First-principles data

crystal  space group  case  functional  remark  energy of substitution [eV]
Nb  Im-3m  Mn substituting for Nb, 1 in 54  PBEsol  doubtful  0.02
Sb₄S₂SeTe₃  P1, #1  Cl_Se, 1 out of 4  rVV10  doubtful  -0.71
ScTeS  Cmcm, #63  I_Te, 1 out of 12  optB88-vdW  doubtful: it includes the strain energy of another functional's geometry  -0.49
La₂Pd₄GeAs₃  C222, #21  P_As (5-fold site), 1 out of 9  HSE06  -  -0.09
ScAlN2  P4mm  Zr substituting for Sc (site 1 of 3), 1 in 12  r²SCAN+D3(BJ)-ATM  -  0.87
MgCd₅Te₆  P4̄m2, #115  As_Te (site 1 of 3), 1 out of 12  r²SCAN+D4  -  1.72
PtNi₂Al₃  P4/mmm, #123  Pb_Al (14-fold site), 1 out of 12  PBEsol  doubtful  2.73
orthorhombic AgCNS  -  W_Ag, 1 out of 8  PBEsol  -  3.52
Cd₄HgSeTe₄  Cm, #8  Zn_Cd (site 4 of 4), 1 out of 12  HSE06  doubtful: it includes the strain energy of another functional's geometry  -0.04
TiSi2-type RuAl2  -  bismuth at the aluminum position, site fraction 1/16  PET-OMat-S (machine-learned potential)  -  3.43
V₂Ir₃Zn  P4/mmm, #123  Al_Zn, 1 out of 4  r²SCAN+D3(BJ)  -  -1.30
LaYO3  P-6m2  As substituting for O, 1 in 18  r²SCAN  -  7.05
Al₄N₂PAs  P3m1, #156  C_As, 1 out of 4  rev-vdW-DF2  doubtful: it includes the strain energy of another functional's geometry  -0.77
NaBaAgSnSe4  I-4  Ca substituting for Na, 1 in 4  r²SCAN  -  -0.29
A15 V3Pt  Pm-3n  W substituting for V, 1 in 24  PBEsol  -  0.65
Sn3Ge2Si2  P1  Al substituting for Si (next to 3 Ge and 1 Si), 1 in 8  PBEsol  -  -0.10
gamma′-TaCo₃  -  Cu_Co, 1 out of 24  PET-OMat-S (machine-learned potential)  -  0.41
Pd₂Ge  P31m, #157  Bi_Pd (11-fold site), 1 out of 18  r²SCAN+SOC  doubtful: it includes the strain energy of another functional's geometry  2.37
MgIn₇  Fm3̄m, #225  Cd_Mg, 1 out of 4  PBEsol  -  0.37
AgNCO  P2₁/m, #11  Ge_Ag, 1 out of 8  rVV10  -  0.88
CuAu-ordered CuInS₂  -  Mo_In, 1 out of 8  r²SCAN  -  1.68
tetragonal VIr  -  Ni_V, 1 out of 16  r²SCAN  -  0.49
rock-salt HfC  -  Ni_Hf, 1 out of 16  r²SCAN  -  6.05
BSF  P2₁/m, #11  Br_S, 1 out of 16  rVV10  doubtful  2.00